r²SCAN gives B<sub>i</sub><sup>×</sup> in NbPt<sub>3</sub> [I4/mmm, no. 139] (36-atom supercell, Pt-rich conditions) a formation energy E<sub>f</sub> of 1.24 eV.
vdW-DF-cx predicts that Mg<sub>Cu</sub><sup>×</sup> (site 3 of 3) in Mg<sub>4</sub>IrCu<sub>3</sub> [P4/mmm, no. 123] (32-atom cell, μ<sub>i</sub> = μ<sub>i</sub>(pure element)) (remark: doubtful: it includes the strain energy of another functional's geometry) has a formation energy E<sub>f</sub> of 0.79 eV.
r²SCAN predicts that Bi<sub>Fe</sub><sup>×</sup> in FeBiO<sub>4</sub> [Cmmm, no. 65] (24-atom cell, μ<sub>i</sub> = μ<sub>i</sub>(pure element)) has a formation energy E<sub>f</sub> of 1.69 eV.
GGA-PBEsol gives V<sub>Mg</sub><sup>×</sup> in Mg<sub>3</sub>BN<sub>3</sub> (magnesium boron nitride) [P6<sub>3</sub>/m, no. 176] (28-atom cell, μ<sub>i</sub> = μ<sub>i</sub>(pure element)) a formation energy E<sub>f</sub> of 5.11 eV.
HSE predicts that V<sub>Al</sub><sup>×</sup> in TiAlN [I-4m2, no. 119] (30-atom cell, μ<sub>i</sub> = μ<sub>i</sub>(pure element)) (remark: doubtful: it includes the strain energy of another functional's geometry) has a formation energy E<sub>f</sub> of 0.77 eV.
r²SCAN+D3(BJ)-ATM predicts that V<sub>In</sub><sup>×</sup> (site 1 of 2) in ordered In<sub>0.25</sub>Ga<sub>0.375</sub>Al<sub>0.375</sub>Sb [P1, no. 1] (32-atom cell, μ<sub>i</sub> = μ<sub>i</sub>(pure element)) (remark: doubtful) has a formation energy E<sub>f</sub> of 2.53 eV.
HSE gives V<sub>O</sub><sup>×</sup> (site 4 of 4) in ordered HfTa<sub>0.5</sub>Nb<sub>0.5</sub>O<sub>4</sub> [Cmm2, no. 35] (24-atom cell, μ<sub>i</sub> = μ<sub>i</sub>(pure element)) (remark: doubtful: it includes the strain energy of another functional's geometry) a formation energy E<sub>f</sub> of 4.86 eV.
HSE predicts that Ga<sub>Pt</sub><sup>×</sup> in Zr<sub>2</sub>PtGa<sub>3</sub> [P6<sub>3</sub>/mmc, no. 194] (36-atom cell, μ<sub>i</sub> = μ<sub>i</sub>(pure element)) (remark: doubtful: it includes the strain energy of another functional's geometry) has a formation energy E<sub>f</sub> of 1.45 eV.
HSE gives a neutral In vacancy (site 2 of 8) in In8P5Sb3 [Cm] (32-atom cell, from the pure elements) (remark: doubtful: it includes the strain energy of another functional's geometry) a formation energy E<sub>f</sub> of 2.55 eV.
r²SCAN predicts that Co<sub>i</sub><sup>×</sup> in Sc<sub>3</sub>CoAl<sub>5</sub> [Amm2, no. 38] (36-atom cell, μ<sub>i</sub> = μ<sub>i</sub>(pure element)) has a formation energy E<sub>f</sub> of 0.82 eV.
GGA-PBEsol predicts that V<sub>Se</sub><sup>×</sup> (next to 3 Cu and 1 In) in Cu<sub>2</sub>InSe<sub>2</sub>S [Cc, no. 9] (36-atom cell, μ<sub>i</sub> = μ<sub>i</sub>(pure element)) has a formation energy E<sub>f</sub> of 1.94 eV.
GGA-PBEsol gives Ge<sub>Ir</sub><sup>×</sup> (site 1 of 3) in Sr<sub>2</sub>Ir<sub>4</sub>InGe<sub>3</sub> [P-4m2, no. 115] (30-atom cell, μ<sub>i</sub> = μ<sub>i</sub>(pure element)) a formation energy E<sub>f</sub> of 1.45 eV.
GGA-PBEsol predicts that V<sub>Si</sub><sup>×</sup> in Ti<sub>4</sub>SiC<sub>2</sub>As [P-6m2, no. 187] (32-atom cell, μ<sub>i</sub> = μ<sub>i</sub>(pure element)) has a formation energy E<sub>f</sub> of 2.52 eV.
LDA gives a neutral O interstitial in V4PdS8 [I-4m2] (26-atom cell, from the pure elements) (remark: doubtful: it includes the strain energy of another functional's geometry) a formation energy E<sub>f</sub> of -1.61 eV.
rev-vdW-DF2 predicts that a neutral Y vacancy (6-fold site) in Y3Al2 [P4/mbm] (30-atom cell, Y-rich) (remark: doubtful: it includes the strain energy of another functional's geometry) has a formation energy E<sub>f</sub> of 3.17 eV.
HSE predicts that V<sub>S</sub><sup>×</sup> (site 6 of 8) in ordered Cd<sub>0.125</sub>Hg<sub>0.375</sub>Zn<sub>0.5</sub>S [P3m1, no. 156] (48-atom cell, μ<sub>i</sub> = μ<sub>i</sub>(pure element)) (remark: doubtful: it includes the strain energy of another functional's geometry) has a formation energy E<sub>f</sub> of 3.77 eV.
r²SCAN gives V<sub>Al</sub><sup>×</sup> (site 3 of 3) in InGa<sub>2</sub>Al<sub>3</sub>P<sub>6</sub> [P3m1, no. 156] (48-atom cell, μ<sub>i</sub> = μ<sub>i</sub>(pure element)) a formation energy E<sub>f</sub> of 5.11 eV.
r²SCAN+SOC gives a neutral In vacancy (6-fold site) in a sheet of In3Se4 (28-atom cell, In-rich) a formation energy E<sub>f</sub> of 0.64 eV.
r²SCAN predicts that Mn<sub>Rh</sub><sup>×</sup> (next to 6 Ga and 2 Mn) in MnRh<sub>3</sub>Ga<sub>2</sub> [P-3m1, no. 164] (36-atom cell, μ<sub>i</sub> = μ<sub>i</sub>(pure element)) (remark: doubtful: it includes the strain energy of another functional's geometry) has a formation energy E<sub>f</sub> of 1.08 eV.
SOGGA gives Se<sub>i</sub><sup>×</sup> in HfPt<sub>4</sub>Se<sub>10</sub> [P-3m1, no. 164] (45-atom cell, μ<sub>i</sub> = μ<sub>i</sub>(pure element)) (remark: doubtful: it includes the strain energy of another functional's geometry) a formation energy E<sub>f</sub> of 0.74 eV.
r²SCAN predicts that a neutral Ge-on-V antisite (site 1 of 4) in V6WGe [Amm2] (32-atom cell, from the pure elements) has a formation energy E<sub>f</sub> of -1.07 eV.
HSE predicts that V<sub>O</sub><sup>×</sup> (site 6 of 6) in RbAuI<sub>4</sub>O<sub>12</sub> [P1, no. 1] (36-atom cell, μ<sub>i</sub> = μ<sub>i</sub>(pure element)) has a formation energy E<sub>f</sub> of 1.09 eV.
HSE predicts that V<sub>Se</sub><sup>×</sup> (site 1 of 3) in PtPdTeSe<sub>3</sub> [Pc, no. 7] (24-atom cell, μ<sub>i</sub> = μ<sub>i</sub>(pure element)) (remark: doubtful: it includes the strain energy of another functional's geometry) has a formation energy E<sub>f</sub> of 2.56 eV.
LDA predicts that W<sub>Ta</sub><sup>×</sup> (site 2 of 2) in Ta<sub>2</sub>NbWS<sub>8</sub> [Pmm2, no. 25] (24-atom cell, μ<sub>i</sub> = μ<sub>i</sub>(pure element)) (remark: doubtful: it includes the strain energy of another functional's geometry) has a formation energy E<sub>f</sub> of 0.78 eV.
MACE-MPA-0 (machine-learned potential) predicts that V<sub>W</sub><sup>×</sup> (next to 6 Se) in W<sub>3</sub>Se<sub>2</sub>Te<sub>4</sub> [P-6m2, no. 187] (36-atom cell, μ<sub>i</sub> = μ<sub>i</sub>(pure element)) (remark: doubtful: it includes the strain energy of another functional's geometry) has a formation energy E<sub>f</sub> of 2.44 eV.
WC predicts that Ag<sub>Au</sub><sup>×</sup> (site 2 of 3) in Ba<sub>2</sub>Au<sub>4</sub>AgSi<sub>3</sub> [P-4m2, no. 115] (30-atom cell, μ<sub>i</sub> = μ<sub>i</sub>(pure element)) (remark: doubtful: it includes the strain energy of another functional's geometry) has a formation energy E<sub>f</sub> of 0.50 eV.
r²SCAN gives V<sub>Au</sub><sup>×</sup> (next to 10 Au and 2 Pt) in PtAu<sub>3</sub> [Pmmm, no. 47] (32-atom supercell, Pt-rich conditions) a formation energy E<sub>f</sub> of 0.82 eV.
r²SCAN+SOC predicts that V<sub>Mo</sub><sup>×</sup> (12-fold site) in ordered W<sub>0.5</sub>Mo<sub>0.5</sub> [R3, no. 146] (32-atom supercell, Mo-rich conditions) has a formation energy E<sub>f</sub> of 3.78 eV.
optB86b-vdW predicts that a neutral Al vacancy (11-fold site) in Cu9Al4 [P-43m] (52-atom cell, Al-rich) (remark: doubtful: it includes the strain energy of another functional's geometry) has a formation energy E<sub>f</sub> of 2.11 eV.
LDA gives Rh<sub>i</sub><sup>×</sup> in ZrRhAl<sub>5</sub> [P4/mmm, no. 123] (28-atom cell, μ<sub>i</sub> = μ<sub>i</sub>(pure element)) (remark: doubtful: it includes the strain energy of another functional's geometry) a formation energy E<sub>f</sub> of -1.56 eV.
HSE gives a neutral In vacancy in La6In2Al [P31m] (27-atom cell, from the pure elements) (remark: doubtful: it includes the strain energy of another functional's geometry) a formation energy E<sub>f</sub> of 1.53 eV.
LDA gives V<sub>Te</sub><sup>×</sup> (next to 3 Mg and 1 Zn) in ordered Mg<sub>0.2</sub>Zn<sub>0.8</sub>S<sub>0.6</sub>Te<sub>0.4</sub> [Cm, no. 8] (30-atom cell, μ<sub>i</sub> = μ<sub>i</sub>(pure element)) (remark: doubtful: it includes the strain energy of another functional's geometry) a formation energy E<sub>f</sub> of 1.87 eV.